DFT results

With r²SCAN, we obtain for La9C48O8 (space group P-3m1) a net moment of 0.00 μB/atom.
With r²SCAN, we obtain for ZnGe2S3 (space group Imm2) a net moment of 0.00 μB/atom.
With HSE, we obtain for ThGeO4 (space group I41/a) a net moment of 0.00 μB/atom.
Calculations on Cd3SiAs2S2 (space group P-4m2) with r²SCAN yield a net moment of 0.00 μB/atom.
Calculations on CuHgSi3P5 (space group C2) with HSE yield a net moment of 0.00 μB/atom.
Calculations on TlAg7Bi8F32 (space group P4/mmm) with r2SCAN0 yield a net moment of 0.00 μB/atom.
With r²SCAN, we obtain for MgRuRhIrGeSi (space group Pnma) a net moment of 0.00 μB/atom.
With HSE, we obtain for CsTlMgSnO4 (space group R3) a net moment of 0.00 μB/atom.
Calculations on BaLa2Sc2Si2S (space group P4/nmm) with r²SCAN (remark: the magnetic order is undecided) yield a net moment of 0.19 μB/atom.
Calculations on BaHf3Ti6C6O6 (space group C2/m) with r²SCAN yield a net moment of 0.00 μB/atom.
With r2SCAN+rVV10, we obtain for Cu2HgSnSeS3 (space group Cm) a net moment of 0.00 μB/atom.
With r²SCAN, we obtain for perrhenic anhydride (Re2O7) (space group P-1) a net moment of 0.00 μB/atom.
Calculations on BaSrTa2O7 (space group Immm) with HSE yield a net moment of 0.00 μB/atom.
With r2SCAN+rVV10, we obtain for Ac2MgZrTe6 (space group P21/c) a net moment of 0.00 μB/atom.
With r²SCAN, we obtain for Ag3VS4 (space group P-43m) a net moment of 0.00 μB/atom.
Calculations on Ti2RuIr2Ge2 (space group I-42d) with r²SCAN yield a net moment of 0.00 μB/atom.